## Li2CdLa3Pd3 in Amm2, No. 38
GGA-PBEsol results
mean distance from Cd to its 6 nearest neighbours: 2.888 Å

## ZnCdSe4 in P21/c, No. 14
GGA-PBEsol results
mean distance from Cd to its 6 nearest neighbours: 2.788 Å
mean distance from Zn to its 6 nearest neighbours: 2.626 Å

## Cd2V2O7 in C2/m, No. 12
HSE results
mean distance from Cd to its 6 nearest neighbours: 2.320 Å

## Pb2CdHgSn4Se8 in P2/m, No. 10
r²SCAN results
mean distance from Cd to its 6 nearest neighbours: 2.896 Å
mean distance from Hg to its 6 nearest neighbours: 3.046 Å

## MgCdHg3O5 in Cm, No. 8
r²SCAN results
mean distance from Cd to its 6 nearest neighbours: 2.376 Å
mean distance from Hg to its 6 nearest neighbours: 2.462 Å